RPBE//rev-vdW-DF2 predicts that surface-bound CHCHC on aluminum-terminated Al3Ti(110) (remark: the same calculation in rev-vdW-DF2 missed its lab check) has a formation energy (reference species: CH4(g), H2(g)) of 4.69 eV.
CCSD(T)//ωB97X-D3(BJ) predicts that dissociative electron attachment to gas-phase GeFCl3 yielding GeCl3⁻ + F (remark: not checked against measurements) has a thermochemical onset at 0 K of 1.37 eV.
ωB97X-D3(BJ) gives gaseous RuBr(CO)3⁺ (singlet, cation of: bromotricarbonylruthenium) a largest angle subtended at Ru by two C atoms of 91 deg.
DFT (LDA) predicts that ZnO (wurtzite), Sr content 25% of cation sites (stress-free, one quasi-random Zn36Sr12O48 cell, single domain) (remark: the same calculation in r2SCAN+rVV10 missed its lab check) has a film piezoelectric modulus d33,f under substrate clamping, along c of 9.52 pm/V.
harmonic transition-state theory on r²SCAN+rVV10//rev-vdW-DF2 predicts that the splitting of adsorbed Ta(NH2)F into adsorbed Ta(NH)F and one hydrogen adatom on the nitrogen-terminated (10-11) plane of epsilon-phase TaN (remark: the same calculation in rev-vdW-DF2 missed its lab check on barriers) has a log10 of the rate constant of the forward reaction in s⁻¹ at 200 °C of 5.5, a log10 of the rate constant of the forward reaction in s⁻¹ at 300 °C of 6.8, a log10 of the rate constant of the forward reaction in s⁻¹ at 400 °C of 7.8 and a log10 k_b (s⁻¹ per site, unit coverages) at 300 °C of -2.7.
rev-vdW-DF2 predicts that an adlayer of acac on Sc/Si-terminated ScSi(010) (axes c < a < b) (1.6 nm² cell, acac: acetylacetonate) (remark: not checked against measurements; the program warned about an electronic state; may be far too high, as forms that rebuild the surface were set aside) has an adsorbate formation energy, averaged over all adsorbates at 4.4/nm², with respect to CH4(g), H2O(g) and H2(g) of 3.16 eV.
HSE06 on r²SCAN geometries gives an H atom (of a hydroxyl; nearest O at 0.992 and 1.68 Å; its O has Ga at 1.99 Å (which has 5 O), In at 2.23 Å (6 O)) at interstitial H (charge -1; as a hydroxyl; nearest metals Ga at 2.5 Å, In at 2.6 Å, In at 2.7 Å, Ga at 2.8 Å and In at 3.1 Å) in amorphous 4:1:1 indium-gallium-zinc oxide (remark: such values missed their lab check, which had only other elements; a learned potential made the glass; metals trap two of the electrons, and in HSE06 such forms are almost never as stable as charge +1; includes a lasting rearrangement of the glass) a ²H NMR quadrupolar coupling parameter C_Q of 0.208 MHz and an electric field gradient asymmetry parameter of 0.03.
r²SCAN+rVV10 gives the etch step (*O)SiF3 + H(g) → *OH + SiF3(g) (H• breaking the last Si-O back bond, from the O side; once the site has reacted with 2 HF) on fluorine-covered α-cristobalite SiO2(101) at 4.9 F atoms/nm² (1.63 nm² cell) a slab valence band maximum (VBM) including surface states, relative to vacuum, before reaction of -9.16 eV, an energy of the lowest unoccupied state of the initial slab, referenced to vacuum of -2.26 eV and a Δμ_⊥ per cell (initial surface → TS, outward positive) of -0.06 e Å.